Computed values

- monoclinic Ag2 Al2 S3 Te1 (C2, No. 5): HSE06 formation energy from the elements -0.77 eV/atom
- monoclinic Ga2 Mn2 Si1 Y2 (C2/m, No. 12): PET-OMat-S (machine-learned potential) formation energy from the elements -0.37 eV/atom
- orthorhombic perovskite MgTiO3 (Pnma): LDA (remark: doubtful: it includes the strain energy of another functional's geometry) formation energy from the elements -3.24 eV/atom; vs lab value: MgTiO3 (geikielite, R-3): formation enthalpy -1572.6 kJ/mol, or -3.2598 eV/atom (298.15 K)
- tetragonal Au4 Ca5 Ga1 (P4/mmm, No. 123): HSE06 (remark: doubtful: it includes the strain energy of another functional's geometry) formation energy from the elements -0.65 eV/atom